DFT results

Crystal, Symmetry, Case, Method, Remark, Result
"BuSH adsorbed on Ru(0001), with a quarter layer of O in hcp hollows (2×2)", -, "coverage 0.99 per nm², intact", r2SCAN+rVV10, -, "surface deformation energy 0.07 eV; adsorbate deformation energy 0.10 eV; interaction energy (E_int) of the distorted fragments, adsorbate and surface -2.08 eV; dispersion component of the adsorption energy from the nonlocal correlation functional -0.62 eV"
zinc blende gallium arsenide, "F4̄3m, #216", "F_As, charge +1, spin 1/2, about Cs symmetry, nucleus: Ga with 4 As at 2.45 to 2.46 Å, 4.04 Å from the atom with the most spin, mean of 2 alike", DD-PBE0 on HSE06 geometries, this charge is never the stable one; the isotropic part lacks core polarization, Fermi contact term for ⁶⁹Ga 89.9 MHz; anisotropic part (A∥ − a_iso)/2 of the ⁶⁹Ga hyperfine interaction 5.28 MHz
C₃≡Si• centre near the nitrided SiO₂/4H-SiC interfaces on the polar faces, -, "0.7 Å into the 4H-SiC from interface 1, the Si face, (0001), of 4H-SiC against nitrided SiO2, total charge +1, reaction: Si-H + H on an anion → bare Si + H2", r2SCAN + transition-state theory with a kT/h prefactor, one path at one site in one model; the same calculation in HSE06 missed its lab check, "order of magnitude, log10(k/s⁻¹), of the forward rate with zero-point vibrational energy correction at 125 °C 1.2; order of magnitude, log10(k/s⁻¹), of the forward rate with zero-point vibrational energy correction at 400 °C 6.2"
amorphous ternary oxide containing indium and zinc in a mole ratio of 1 to 1, -, "Zn atom (bonded to 4 O at 1.90 to 2.07 Å), defect-free, quenched sample 4", HSE06 on r2SCAN geometries, such values missed their lab check; a learned potential made the glass, nuclear quadrupole coupling constant C_Q of ⁶⁷Zn 16.8 MHz
tetragonal dihafnium silicide, "I4/mcm, #140", 0.2 at.% excess Hf, r2SCAN + transition-state theory with r2SCAN vibrations, this method missed its lab check on diffusion in compounds; a lower path may exist, "Arrhenius activation energy of the c-axis mass-transport diffusion coefficient of Si (not the tracer coefficient) at 300 °C 2.08 eV; log10 D_Si (cm²/s) at 100 °C, ∥ c, net transport, not tracer -30.7; log10 D_Si (cm²/s) at 300 °C, ∥ c, net transport, not tracer -20.9; log10 D_Si (cm²/s) at 400 °C, ∥ c, net transport, not tracer -18.1; pre-exponential factor of the net-transport (non-tracer) diffusion coefficient of Si along the c axis 0.003 cm²/s; Va of D_Si parallel to the c-axis (net-transport diffusivity, not tracer) 0.48 atomic volumes"
gaseous CoCp(CNMe), -, name: (cyclopentadienyl)(methyl isocyanide)cobalt, ωB97X-D3(BJ), -, Hirshfeld charge on Co 0.10 e; Hirshfeld charge on the Cp ligand -0.22 e; Hirshfeld charge on the methyl isocyanide ligand 0.12 e; spin population (Hirshfeld) of the cobalt atom 1.88; Hirshfeld spin population on the Cp ligand 0.11; Hirshfeld spin population on the methyl isocyanide ligand 0.01
amorphous In-Ga-Zn oxide (In:Ga:Zn = 1:1:2), -, "O atom (bonded to 2 In and 2 Zn; 3.80 Å from the defect) at interstitial H (charge -1; as H on metal; nearest metals In at 1.8 Å, In at 1.9 Å, Zn at 2.2 Å, Zn at 2.9 Å and Zn at 3.2 Å)", DFT (r2SCAN), "not checked against measurements; a learned potential made the glass; usually not the lowest form at this charge; includes a lasting rearrangement of the glass; without the cell's charged background, about 0.2 eV higher per unit of positive charge; with the core hole its sign may differ", "initial-state oxygen 1s core-electron binding energy minus its mean value in the film without defects -0.12 eV; initial-state contribution to the O 1s binding energy shift, referenced to the same atom with no defect present 0.04 eV"
non-crystalline SiO₂, -, "reaction Si-O + H2S → Si-SH + H-O of one molecule with one Si-O bond, mean over 3 typical bonds", PBE0-D3(BJ) on r2SCAN+rVV10 geometries, "barely checked against measurements; a learned potential made the glass; probably about 0.2 eV too low, to judge by coupled cluster on molecules", energy of the transition state with respect to the separated reactants (free molecule and glass) 2.00 eV; barrier height from the molecule's lowest-energy configuration adjacent to the bond 2.09 eV
gas-phase reaction HfF3Cl → HfF3 + Cl, -, -, r2SCAN-D4//PBE0-D3(BJ), not checked against measurements, bond dissociation enthalpy at 298 K 510.6 kJ/mol
non-crystalline In–Ga–Zn oxide with [In]:[Ga]:[Zn] = 1:2:1, -, "O atom (bonded to 1 In and 2 Ga; to 1 In and 3 Ga without the defect; 2.55 Å from the defect) at interstitial H (charge -1; as H on metal; nearest metals Zn at 1.6 Å, Ga at 1.8 Å, In at 3.1 Å, Ga at 3.2 Å and Ga at 3.2 Å)", DFT (r2SCAN), such values missed their lab check; a learned potential made the glass; usually not the lowest form at this charge, C_Q (e²qQ/h) of ¹⁷O 4.36 MHz; asymmetry parameter of the nuclear quadrupole interaction 0.67
gaseous GeH3(NMe2), -, name: (dimethylamino)germane, binary-encounter-Bethe (BEB) theory on Hartree-Fock orbitals with an ωB97M-V threshold, not checked against measurements, "electron-impact ionization rate constant (Maxwellian EEDF, Te = 2 eV) 4e-16 m³/s; electron-impact ionization rate constant (Maxwellian EEDF, Te = 3 eV) 2.8e-15 m³/s; electron-impact ionization rate constant (Maxwellian EEDF, Te = 5 eV) 1.7e-14 m³/s; electron-impact ionization rate constant (Maxwellian EEDF, Te = 10 eV) 8.6e-14 m³/s"
Cu at the Mo(110)/β-Si₃N₄(0001) coincidence interface, -, "most stable site, one solute atom per 1.05 nm², matched at 15:2 surface cells, rotated by 19.5°, Si3N4 strained by 3.6% and 1.5%", DFT (r2SCAN), "an idealized interface, with no sites tried inside the Si3N4", minimum Cu-Si distance from the solute 2.31 angstrom; minimum Cu-Mo distance from the solute 2.60 angstrom; minimum Cu-N distance from the solute 3.15 angstrom; Bader partial charge of the Cu impurity atom -0.53 e; Hirshfeld magnetic moment of the copper solute 0.00 μ_B; Cu solute Voronoi volume 15.2 Å^3
an O vacancy in amorphous In-Ga-Zn oxide (In:Ga:Zn = 2:1:2), -, mean over samples, HISS, a learned potential made the glass; not checked against measurements, "long-range diffusion barrier relative to the most stable site, q = +2 1.60 eV"
the reaction CH3NCH* → CH3NC* + H* on Sc/Si-terminated ScSi(010) (axes c < a < b), -, -, harmonic transition-state theory on r2SCAN+rVV10//rev-vdW-DF2, the same calculation in rev-vdW-DF2 missed its lab check on barriers, "decadic logarithm of the forward rate coefficient in s⁻¹ at 200 °C 5.0; decadic logarithm of the forward rate coefficient in s⁻¹ at 300 °C 6.4; decadic logarithm of the forward rate coefficient in s⁻¹ at 400 °C 7.4; log₁₀(k_−1/s⁻¹), reverse step, per site with θ = 1 for each reacting adsorbate, T = 300 °C 5.4"
4H-silicon carbide, -, "nearest-neighbor Hᵢ–Cᵢ pair, 4H polytype, charge -1, C1 symmetry, local vibrational mode: the highest of 7 found about its light atoms, mainly a stretch of C-H", RPBE at r2SCAN's lattice, further local modes may be missing, harmonic vibrational wavenumber 2874 cm-1
B4 zinc oxide, -, "Se_O, with the pure elements as reservoirs", rev-vdW-DF2 with HSE06 band edges, not checked against measurements, formation energy (EF = Eg/2) 3.18 eV; most stable charge state with the Fermi level at midgap 0.00 e